Calculated properties

We ran PET-OMat-S (machine-learned potential) on a neutral Ti interstitial in TiCoGe2Si2 (space group R3m) (24-atom cell, from the pure elements) and found that its E_f is -0.3 eV.
When the neutral O self-interstitial (O_i) in orthorhombic MgInAlO4 (space group Imma) (28-atom cell, μ_i = μ_i(pure element)) is calculated with DFT-PBEsol, the E_f is 1.0 eV.
We ran r2SCAN+rVV10 on a neutral Se-on-Pd antisite in orthorhombic PdSe2 (space group Pbca) (24-atom cell, Se-rich) (remark: doubtful: it includes the strain energy of another functional's geometry) and found that its E_f is 1.1 eV.
When the neutral Sb vacancy (V_Sb) (site 2 of 3) in rhombohedral BiSb7 (space group R3m) (supercell size: 32 atoms, chemical potential limit: Sb-rich) is calculated with PET-MAD-S 1.6 (machine-learned potential), the E_f is 1.5 eV.